Simulation summary

Formula; Symmetry; Case; Method; Remark; Result; lab value
Pb2SnS3; Pmmn; -; DFT-LDA; -; bulk modulus B 62 GPa; -
Ni3Mn3Ga2 intermetallic; No. 47; -; DFT (PBEsol); not the ground state; volume per atom 12 Å^3/atom; -
C4H4Br2; No. 2; -; HSE06+D3; -; theoretical bandgap energy 3.7 eV; -
Ga2SnSi3O11; P1; on the lattice of Al2SnSi3O11; mBJ; -; theoretical bandgap energy 4.2 eV; -
Ti4Al intermetallic; No. 139; -; PET-OMat-S (machine-learned potential); -; formation enthalpy -0.1 eV atom⁻¹; -
Hf5FeAg4 intermetallic; No. 123; -; HSE06 hybrid DFT; doubtful: the cell isn't fully relaxed; theoretical bandgap energy 0.0 eV; -
Na2TlNbO4 (sodium thallium niobium oxide); No. 121; -; DFT (PBEsol); -; theoretical bandgap energy 3.4 eV; -
Pb4CdS4Te; I4/m; -; r2SCAN meta-GGA; doubtful; hole eff. mass (directional harmonic avg.) 0.453 m_0; -
Ti2CSn MAX phase; P63/mmc; -; DFT-LDA; -; volume per atom 14 Å^3/atom; -
SmB5C; No. 99; -; SevenNet-l3i5 (machine-learned potential); -; formation enthalpy -0.3 eV atom⁻¹; -
InAl2GaSb3As; Pm; -1% biaxial strain in the (001) plane; SG4; -; "energy difference ΔE with respect to the unstrained lattice 1.885 meV atom⁻¹; average in-plane normal stress (+ tensile, − compressive) -1.018 GPa"; -
LuInAl2O6; P4/mmm; on the lattice of LuBiAl2O6; HSE06 hybrid DFT; -; theoretical direct gap Eg,dir 0.900 eV; -
Cu2HfP2 (copper hafnium phosphide); No. 164; -0.5% (0001) biaxial strain; DFT (PBEsol); -; volume per atom 15 Å^3/atom; -
NaScSSe; R3m; -; optB88-vdW; -; hole eff. mass (directional harmonic avg.) 0.453 m_0; -
carborundum; No. 156; -; PET-OMat-S (machine-learned potential); -; formation enthalpy 0.5 eV atom⁻¹; SiC (phase not stated): formation enthalpy = -65.3 kJ/mol (298 K, marked uncertain)
Sr2CaCl6 (strontium calcium chloride); No. 71; -; r²SCAN+D3(BJ); doubtful; hole eff. mass (directional harmonic avg.) 1.030 m_0; -